First-principles data

## CuFeS2 in I-42d
r2SCANh results
net magnetization: 0.00 Bohr magnetons per atom

## LiYTe2 in R-3m
DFT-r2SCAN results
formation energy: -1.54 eV/atom

## tetragonal YPd$_{5}$Al$_{2}$ in I4/mmm
DFT-r2SCAN results
incompressibility: 148 GPa

## tetragonal BiCu$_{2}$O$_{4}$ in I4$_{1}$/a
r2SCAN+U+rVV10 results
net magnetization: 0.00 Bohr magnetons per atom

## triclinic Ni$_{6}$RhZn$_{3}$Ga$_{2}$ in P1
DFT-r2SCAN results
net magnetization: 0.00 Bohr magnetons per atom

## hexagonal TaPd$_{6}$Al (10$\bar{1}$0) in P6$_{3}$/mmc
DFT-r2SCAN results
surface energy γ: 1.93 J/m^2

## BaCuSi in Immm
DFT-r2SCAN results
average volume per atom: 26.7 Å^3/atom

## TiW3 in Fm-3m, (211) surface
DFT-r2SCAN results
workfunction: 4.08 eV